formula  case  theory  remark  result
polar Pca2₁ phase of ZrO2 with 9.38 cat.% Mg and compensating vacancies on 4.69% of O sites  stress-free, one quasi-random Zr29Mg3O61 cell, single domain, axis 1 the long one and 3 along the polarization as counted from fluorite  GGA-PBEsol  not checked against measurements; a more distorted form of the stress-free polar phase is lower; functionals disagree widely  piezoelectric constant e33 -0.50 C/m²
wurtzite Al0.67Sc0.33N doped with Si (6.25% of cation sites), charge-compensated by cation vacancies (2.08% of cation sites)  stress-free, one quasi-random Al28Sc16Si3N48 cell, single domain  DFT-LDA  not checked against measurements  piezoelectric constant e33 2.69 C/m²; piezoelectric constant e31 -0.69 C/m²; piezoelectric constant e15 -0.32 C/m²; piezoelectric constant e31,f of a clamped film -2.61 C/m²
polar orthorhombic (Pca21) Hf0.5Zr0.5O2 with La on 12.5% of the cation sites and compensating vacancies on 3.12% of the O sites  (111) film at 0% biaxial strain, one quasi-random Hf14Zr14La4O62 cell, single domain, axis 1 the long one and 3 along the polarization as counted from fluorite  DFT-LDA  not checked against measurements; the polar phase is strongly distorted; functionals disagree widely  piezoelectric constant e33 -0.53 C/m²
Hf0.5Zr0.5O2 (polar orthorhombic, Pca2_1) co-doped with Y on 6.25% and Gd on 6.25% of cation sites, with charge-compensating vacancies on 3.12% of the O sublattice  stress-free, one quasi-random Hf14Zr14Y2Gd2O62 cell, single domain, axis 1 the long one and 3 along the polarization as counted from fluorite  GGA-PBEsol  not checked against measurements  piezoelectric constant e33 -0.66 C/m²; piezoelectric constant e31 0.13 C/m²; piezoelectric constant e32 -1.07 C/m²; piezoelectric constant e15 0.24 C/m²; piezoelectric constant e24 0.76 C/m²